DFT results

1. MoCo$_6$Ga (space group P4/mmm, no. 123): SevenNet-l3i5 (machine-learned potential) elastic stiffness constant C$_{44}$ 136.5 GPa, frequency of the highest optical mode at Γ in the computed cell 289.3 cm^-1, isotropic Poisson ratio (VRH) 0.314, v$_L$ (polycrystal) 5.584 km s⁻¹, transverse wave speed c$_T$ in a polycrystalline solid 2.905 km s⁻¹, Θ$_D$ (elastic) 428.3 K